V_O–N complex near the a-ZrO2/a-Al2O3 interface, d_int = 0.1 Å (in a-Al2O3, from interface #1) / HISS (remark: one site in one model; a metastable level in HSE06; a nearby site is lower; a lower state of another sort isn't counted; includes a wider rearrangement of the stack; an unsure charge correction; the same calculation in HSE06 missed its lab check) / transition level above valence band of amorphous ZrO2 (+4/+3) 1.96 eV